First-principles data

We ran ωB97M-V with measured sublimation enthalpies and rev-vdW-DF2's formation energy of the solid on the reaction W(CH3)6(g) + 8/3 Si3H8(g) → WSi2(s) + 6 SiH3CH3(g) + 5/3 H2(g) (remark: this method missed its lab check) and found that its reaction enthalpy at 298 K is -8.66 eV. We ran PBEsol on r²SCAN geometries on the intrinsic stacking fault on (111) in a random zinc-blende In0.75Ga0.25P alloy (without segregation) (remark: the same calculation in r2SCAN missed its lab check) and found that its fault energy is 21.1 mJ/m². We ran LAK on r²SCAN geometries on an In atom (bonded to 4 O; to 5 O without the defect; 2.63 Å from the defect) at an O vacancy (charge 0; the missing O was bonded to 3 In and 1 Ga; nearest metals In at 1.8 Å, Ga at 1.9 Å, In at 2.6 Å, In at 3.4 Å and In at 3.6 Å) in non-crystalline In–Ga–Zn oxide with [In]:[Ga]:[Zn] = 2:1:1 (remark: such values missed their lab check, which had only other elements; a learned potential made the glass) and found that its ¹¹⁵In quadrupolar coupling constant C_Q is 334 MHz. When an unsupported (111) film with a thickness of 0.62 nm, made of NiSi2 (Fm-3m, cubic) (6 atomic layers, both faces Si-terminated and cut 0.78 Å above the next Ni layer, with 8 Cl atoms/nm² adsorbed in an ordered layer on the top face, 300 K, current along [1-21]) is calculated with r²SCAN (remark: not checked against measurements), the G_ball/W is 5.56 G₀/nm, the Sharvin conductance per unit area is 0.694 ×10¹⁵ S/m², the ratio of ballistic conductance per cross-sectional area to that of the bulk is 1.21 and the ratio of electrical conductivity to that of the bulk for a common constant relaxation time is 1.16. When the niobium–vacancy complex (Nb_Hf–Vac_O) in monoclinic HfO2 (P21/c, monoclinic) (on the O site with 4 Hf neighbours at a mean 2.20 Å, net spin 1 μB at charge -2 and 2 μB at charge -3, in a metastable form at charge -3) is calculated with HISS (remark: from an extrapolated curve; such values missed their lab check), the energy released on relaxing charge state -3 from the equilibrium geometry of charge state -2 to its own is 0.79 eV and the Huang–Rhys factor on the q = -3 potential energy surface, starting from the q = -2 structure is 22. When a Ga atom (neighbours O at 1.86, 1.89 and 1.93 Å; nearest metal Zn at 2.80 Å; 1.69 Å from the defect) with the most spin in its sphere at an O vacancy (charge +1; the missing O was bonded to 3 Ga; nearest metals Ga at 1.7 Å, Ga at 2.4 Å, Zn at 3.3 Å, Zn at 3.4 Å and Ga at 3.5 Å) in amorphous gallium zinc oxide with an atomic Ga:Zn ratio of 2:1 is calculated with r²SCAN (remark: a learned potential made the glass; this form is never the stable one in HSE06), the s-orbital spin population in the atom's PAW sphere is 0.163 electrons, the atomic p spin population (PAW sphere) is 0.118 electrons and the d component of the site-projected spin magnetisation (PAW sphere) is 0.003 electrons. We ran ωB97M-V//ωB97X-D3(BJ) on gaseous Te(iPr)⁺ (cation of: isopropyltellurium) and found that its ground-state spin multiplicity (2S + 1) is 3. When MoO(acac)* on Mo(321) (acac: acetylacetonate) is calculated with r²SCAN+rVV10//rev-vdW-DF2 (remark: the same calculation in rev-vdW-DF2 missed its lab check), the formation energy ΔEf with respect to solid molybdenum and gaseous CH4, H2O and H2 is 0.42 eV. We ran r²SCAN on a Ga atom (neighbours O at 1.87, 1.88, 2.09 and 2.10 Å; H at 1.62 Å; nearest metal Ga at 3.03 Å; 1.62 Å from the defect) at an O vacancy holding two H (charge 0; as two H on metals; the missing O was bonded to 3 Ga; nearest metals Ga at 1.8 Å, Ga at 1.8 Å, Ga at 2.5 Å, Ga at 3.1 Å and Ga at 3.5 Å) in Ga2O3 in the amorphous phase (remark: such values missed their lab check; a learned potential made the glass; the sign means little, as η is near 1) and found that its quadrupole interaction constant C_Q of the ⁷¹Ga nucleus is 15.8 MHz and its electric field gradient asymmetry parameter is 0.96. We ran HSE06 on r²SCAN geometries on an O atom (bonded to 2 In, 1 Ga and 1 Zn at 2.00 to 2.23 Å) in non-crystalline In–Ga–Zn oxide with [In]:[Ga]:[Zn] = 4:2:3 (defect-free, quenched sample 2) (remark: such values missed their lab check; a learned potential made the glass; the sign means little, as η is near 1) and found that its ¹⁷O NMR quadrupolar coupling parameter C_Q is -2.30 MHz. We ran r²SCAN on the Sc vacancy at the (111) superlattice intrinsic stacking fault (SISF) in Al3Sc (Pm-3m, cubic) (with a shift of 1/3[-1-12]) (remark: not checked against measurements) and found that its E_seg at the site nearest the fault plane, negative for binding is -0.340 eV. When the etch step (*Si)2(*SiH)Si(OH) + H2O(g) + H2O(g) → (*Si)2Si(OH)2 + *SiH2 + H2O(g) (H2O breaking the Si-Si dimer bond, with a second H2O as the proton's relay) on Si(100) 2×1 with each dimer OH-capped on one atom and H-capped on the other, the OH-capped atoms all on the same side of the row (1.18 nm² cell) is calculated with ωB97M-V//r²SCAN+rVV10 (remark: not checked against measurements), the ΔEco-ads of the two molecules prior to reaction (negative means binding) is -1.25 eV, the E_rxn, isolated reactants to isolated products is -1.16 eV, the E(adsorbed products) − E(separated reactants) is -1.48 eV and the product desorption energy is 0.32 eV. We ran HISS on H at an interstitial site in amorphous In-Ga-Zn oxide (In:Ga:Zn = 2:1:2 at. ratio) (161-atom sample no. 5, Fermi level at the conduction band minimum, against ½H2) (remark: a learned potential made the glass; the activation energy is too high, to judge by measurements) and found that its E_f + Em (lowest formation energy, long-range migration barrier), q = +1 is 0.54 eV. When B-doped wurtzite AlN with B on 4.17% of cation sites (stress-free, one quasi-random Al46B2N48 cell, uniform polarization reversal through the layered hexagonal structure) is calculated with GGA-PBEsol, the ferroelectric polarization Ps along c, half of the total reversal 2P_s is 136.0 μC cm⁻². When a C atom (bonded to 2 H, C and Zn, and to Al of the surface; C-C 1.54 Å, C-Zn 2.02 Å, C-surface Al 2.31 Å) of intact adsorbed ZnEt2 on bare α-Al2O3(0001) (coverage 0.73 per nm²) is calculated with HSE06 ΔSCF on r²SCAN+rVV10 geometries (remark: its lab check passed, but had no case like this; at best metastable, as a reacted form is lower), the C 1s core-electron binding energy (CEBE) from the adsorbate-free substrate's vacuum level on a scale anchored to one measured line is 290.09 eV. When interstitial H at the core of the 90° Shockley partial dislocation with As core atoms in GaAs (F-43m, cubic) (Burgers vector 1/6⟨112⟩, line along ⟨110⟩, glide plane (111), core structure: glide set, with the double-period reconstruction, one defect per 16.0 Å of line) is calculated with r²SCAN (remark: this method missed its lab check in Si; includes the potential of a charged line, which depends on the cell), the dislocation binding energy with the Fermi level at the middle of the band gap, positive if attractive, defect charge +1 in the bulk and -1 at the dislocation core is 1.31 eV and the defect–dislocation binding energy for q = -1, positive for attraction is 1.75 eV. We ran optB88-vdW//rev-vdW-DF2 on the NHNH adsorbate on Rh(211) (remark: the same calculation in rev-vdW-DF2 missed its lab check on binding energies) and found that its Gibbs free energy change on adsorption (harmonic) at 200 °C and 10 Pa is -1.17 eV, its Gibbs free energy change on adsorption (harmonic) at 300 °C and 10 Pa is -0.90 eV and its Gibbs free energy change on adsorption (harmonic) at 400 °C and 10 Pa is -0.63 eV. We ran PBE0-D3(BJ)//ωB97X-D3(BJ) on the vapor-phase conversion of MoOCl3 and AlI3 into MoOCl2I and AlClI2 by exchange of ligands (remark: not checked against measurements) and found that its enthalpy of reaction at 298 K is -18.9 kJ/mol. When t-phase HfO2 (space group P42/nmc) with 18.8 cation% Sn (stress-free, one quasi-random Hf26Sn6O64 cell) is calculated with HSE06 on r²SCAN+rVV10 geometries (remark: not checked against measurements; the tetragonal cell is distorted, and is tetragonal only on average), the calculated band gap (counting any defect levels) is 5.30 eV. We ran ωB97M-V//ωB97X-D3(BJ) on anion dissociation (SiFClBr⁻ → SiFBr⁻ + Cl, gas phase) (remark: not checked against measurements) and found that its ΔE of dissociation at 0 K is 4.81 eV. When an anatase TiO2 supercell of 8 formula units with 2 La substituting for Ti and 2 F for O (lowest arrangement found, stress-free, space group P-1, the ideal anatase cell's axes a ≤ b, single domain at 0 K and fixed strain) is calculated with GGA-PBEsol (remark: the same calculation in r2SCAN+rVV10 missed its lab check; the anatase cell is partly reconstructed), the minimum principal static relative permittivity is 21.2, the middle principal value of the diagonalised static permittivity tensor is 49.3 and the maximum principal static relative permittivity is 70.9. We ran rev-vdW-DF2 on cyclo[CCHCHCHCHCHCHCH] adsorbed on the Al-terminated (001) surface of θ-CuAl2 and found that its Bader net charge Q_ads is -2.13 e, its ΔΦ_ads at an area of 1.46 nm² per adsorbate is 0.08 eV and its highest adsorbate normal-mode frequency (harmonic approximation) is 3046 1/cm. When an isolated pair of neutral Li and Y atoms (lowest electronic state found, classical scattering by the repulsive part of the potential, by centre-of-mass energy) is calculated with scalar-relativistic r²SCAN (remark: not checked against measurements), the momentum-transfer cross section at 100 eV is 2.10 Å², the momentum-transfer cross section at 300 eV is 1.04 Å², the momentum-transfer cross section at 1000 eV is 0.428 Å² and the momentum-transfer cross section at 3000 eV is 0.156 Å². When an iron interstitial defect in α-quartz SiO2 (P3221, trigonal) (net spin 3 μB at charge +1 and 4 μB at charge 0, in a metastable form at charge +1) is calculated with HISS (remark: this method missed its lab check), the transition level ε(0/+) measured from the VBM is 7.16 eV and the transition level ε(0/+) measured down from the CBM is 1.82 eV. When the reaction CH3C(CH)C(CH3)CHO* + O* → CH3C(C)C(CH3)CHO* + OH* on Ru(10-15) is calculated with RPBE//rev-vdW-DF2, the energy barrier measured from the isolated adsorbed reactants is 1.15 eV. We ran r²SCAN on r²SCAN+rVV10 geometries on a C atom (in C4H10AlO; bonded to 3 H and Al) of reacted AlMe2(OiPr) (split into C4H10AlO (on Al and Ru) and CH3 (on Ru)) on bare RuAl(110) (coverage 1.00 per nm²) (remark: other products may be lower; the hole is probably overscreened in this small cell) and found that its final-state partial charge on C from Bader analysis, including the charge of the core hole is -1.33 e and its adsorbate Bader electron gain in the core-hole state (overstates charge transfer) is 0.60. When a free-standing (101) film of 16 cation layers cut from polar orthorhombic (Pca21) ZrO2 (polar axis c, bare, faces named by its polarization as cut) is calculated with one-shot HSE06 on r²SCAN+rVV10 orbitals and geometries (remark: not checked against measurements), the energy of the uncleaved crystal above the bulk monoclinic phase (space group P21/c) is 62.4 meV per cation. We ran HSE on Zr5Sn3S (P63/mcm) (r2SCAN structure) and found that its product of bulk resistivity and electron mean free path for current along a, with constant mean free path is 44.1 ×10⁻¹⁶ Ω m², its c-axis ρ₀λ figure of merit in the constant-mean-free-path approximation is 19.0 ×10⁻¹⁶ Ω m² and its ρ0λ from the directionally averaged conductivity in the constant-mean-free-path approximation is 30.7 ×10⁻¹⁶ Ω m². We ran PBEsol (partly with r²SCAN force constants) + T-matrix and Boltzmann transport on magnesium-site carbon in MgO (charge -2, 2 unpaired electrons, C relaxed off the site, like an interstitial beside a vacancy, no free-carrier scattering) (remark: the same calculation in r2SCAN missed its lab check on dopants that give free carriers; the defect's scattering is probably a little low; leaves out scattering by the defect's spin or reorientation) and found that its concentration of defects at which the phonon thermal conductivity at 300 K falls by 10% is 1.2e+19 cm^-3 and its concentration of defects at which the phonon thermal conductivity at 300 K falls by 50% is 1.5e+20 cm^-3. We ran LDA on r²SCAN+rVV10 geometries on a self-standing TiO2(100) film of 10 cationic layers derived from the bulk brookite structure (indexed on a 9.2 × 5.4 × 5.1 Å cell, bare) (remark: not checked against measurements; these methods wrongly put other TiO2 phases below rutile) and found that its relative energy with respect to the bulk rutile phase (P42/mnm) is 178.6 meV per cation and its total energy of the uncleaved crystal relative to that of bulk rutile (space group P42/mnm) is -31.7 meV per cation. We ran BEEF-vdW on rescaled rev-vdW-DF2 geometries on F in place of one Si atom 4.5 Å below the Si-terminated hexagonal MoSi2(10-11) surface (F relaxes off the site) (remark: the same calculation in rev-vdW-DF2 missed its lab check on pure metals) and found that its F-for-Si substitutional energy with μ(F) = E(HF, gas) − ½E(H2, gas) and μ(Si) = E(solid Si) per atom is 3.47 eV. When the metal with the most spin at an O vacancy (charge +1) in low-density amorphous InGaZnO4 (5.24 g/cm³) is calculated with r²SCAN (remark: not checked against measurements; a learned potential made the glass; this method's Ga and In couplings were 30 to 70% too small in two measured radicals; the isotropic part lacks core polarization; such forms are almost never the stable ones; some sites may ionize in a larger cell), the isotropic ¹¹⁵In hyperfine coupling (mean over 12 sites where that is In) is 3517 MHz, the lowest ¹¹⁵In Fermi contact hyperfine coupling over 12 sites where the metal in question is In is 1830 MHz, the isotropic part of the ¹¹⁵In hyperfine tensor (highest across 12 sites where the atom concerned is In) is 5544 MHz and the scatter (1σ) of the isotropic ¹¹⁵In hyperfine coupling (over 12 sites where that is In) is 1174 MHz.